Computed values

formula; symmetry; functional; result
SrLa2Ga4; Immm; r²SCAN; "electric field gradient V_zz at Sr -0.63 ×10²¹ V/m²; η_Q(Sr) 0.41; absolute value of eQV_zz/h at the strontium nucleus 4.68 MHz; highest ν_NQR(Sr) 0.768 MHz; electric field gradient V_zz at La 1.15 ×10²¹ V/m²; η_Q(La) 0.23"
Rb2(AsF6)Br; C2/m; r²SCAN; "electric field gradient V_zz at Rb -1.92 ×10²¹ V/m²; η_Q(Rb) 0.92; absolute value of eQV_zz/h at the rubidium nucleus 6.21 MHz; highest ν_NQR(Rb) 3.51 MHz; electric field gradient V_zz at As 1.86 ×10²¹ V/m²; η_Q(As) 0.06"
K4Na2TeO6; P21/c; r²SCAN; "electric field gradient V_zz at Na -3.19 ×10²¹ V/m²; η_Q(Na) 0.41; absolute value of eQV_zz/h at the sodium nucleus 8.02 MHz; highest ν_NQR(Na) 4.12 MHz; electric field gradient V_zz at Te 0.84 ×10²¹ V/m²; η_Q(Te) 0.96"
ZrNbAl2; Pnma; r²SCAN; "electric field gradient V_zz at Zr 6.98 ×10²¹ V/m²; η_Q(Zr) 0.32; absolute value of eQV_zz/h at the zirconium nucleus 29.7 MHz; highest ν_NQR(Zr) 8.74 MHz; electric field gradient V_zz at Nb -2.26 ×10²¹ V/m²; η_Q(Nb) 0.28"
CaMg2Cu; Cmcm; r²SCAN; "electric field gradient V_zz at Ca 1.64 ×10²¹ V/m²; η_Q(Ca) 0.37; absolute value of eQV_zz/h at the calcium nucleus 1.62 MHz; highest ν_NQR(Ca) 0.342 MHz; electric field gradient V_zz at Mg -0.83 ×10²¹ V/m²; η_Q(Mg) 0.79"
Ac(CN2)F; Cmcm; r²SCAN; "electric field gradient V_zz at Ac 22.6 ×10²¹ V/m²; η_Q(Ac) 0.44; electric field gradient V_zz at C -4.16 ×10²¹ V/m²; η_Q(C) 0.02; electric field gradient V_zz at N 1.14 ×10²¹ V/m²; η_Q(N) 0.78"
Zr5Sb; C2/m; r²SCAN; "electric field gradient V_zz at Sb -5.07 ×10²¹ V/m²; η_Q(Sb) 0.33; absolute value of eQV_zz/h at the antimony nucleus 66.6 MHz; highest ν_NQR(Sb) 19.6 MHz"
CrTiTaO6; P-31c; r2SCAN+U; "electric field gradient V_zz at Cr 0.40 ×10²¹ V/m²; η_Q(Cr) 0.00; absolute value of eQV_zz/h at the chromium nucleus 1.44 MHz; highest ν_NQR(Cr) 0.721 MHz; electric field gradient V_zz at Ti 1.63 ×10²¹ V/m²; η_Q(Ti) 0.00"
Ag2VF6; P21/c; r2SCAN+U; "electric field gradient V_zz at Ag 4.53 ×10²¹ V/m²; η_Q(Ag) 0.75; electric field gradient V_zz at V 8.14 ×10²¹ V/m²; η_Q(V) 0.15; absolute value of eQV_zz/h at the vanadium nucleus 10.2 MHz; highest ν_NQR(V) 2.19 MHz"
Fe3NiSb12; R-3; r²SCAN; "electric field gradient V_zz at Fe 6.44 ×10²¹ V/m²; η_Q(Fe) 0.30; electric field gradient V_zz at Ni -1.27 ×10²¹ V/m²; η_Q(Ni) 0.32; absolute value of eQV_zz/h at the nickel nucleus 4.99 MHz; highest ν_NQR(Ni) 2.54 MHz"
TaV14Mo; Cmmm; r²SCAN; "electric field gradient V_zz at Ta -3.06 ×10²¹ V/m²; η_Q(Ta) 0.81; absolute value of eQV_zz/h at the tantalum nucleus 235 MHz; highest ν_NQR(Ta) 46.8 MHz; electric field gradient V_zz at Mo 1.47 ×10²¹ V/m²; η_Q(Mo) 0.75"
Y3Zr2N4; P-3m1; r2SCAN+rVV10; "electric field gradient V_zz at Zr 1.01 ×10²¹ V/m²; η_Q(Zr) 0.00; absolute value of eQV_zz/h at the zirconium nucleus 4.29 MHz; highest ν_NQR(Zr) 1.29 MHz"